Computed values

optB88-vdW//rev-vdW-DF2 gives Si2H6 adsorbed at Ni/Si-terminated NiSi(111) with 1.9 nm⁻² of pre-adsorbed dmap (1.54 nm² cell, dmap: 1-dimethylamino-2-propoxide) (remark: the layer has a lower arrangement that the search missed; a rough estimate, and no saddle) an E_barrier for adlayer penetration, from the gas phase of 0.58 eV.